{"formula": "Zn2HgIn3P3S3", "sg": "Cm", "xc": "PET-MAD-S 1.6+D3(BJ) (machine-learned potential)", "shear modulus (Hill average) [GPa]": 28.06, "Young's modulus (Hill average) [GPa]": 73.73, "highest zone-centre vibration of the computed cell [cm⁻¹]": 375.4, "energy of mixing from HgInPS and ZnInPS in the R3m structure [meV/atom]": -5.497, "Poisson's ratio (Hill average)": 0.314, "longitudinal speed of sound in a polycrystal [km/s]": 4.502}
{"formula": "orthorhombic Ir₂₁Al₂Cd", "sg": "Immm, no. 71", "xc": "PET-MAD-S 1.6 (machine-learned potential)", "shear modulus (Hill average) [GPa]": 141.2, "Young's modulus (Hill average) [GPa]": 357.8, "highest zone-centre vibration of the computed cell [cm⁻¹]": 266.9, "energy of mixing from Ir7Cd and Ir7Al in the Fm-3m structure [meV/atom]": -9.281, "Poisson's ratio (Hill average)": 0.267, "longitudinal speed of sound in a polycrystal [km/s]": 4.675}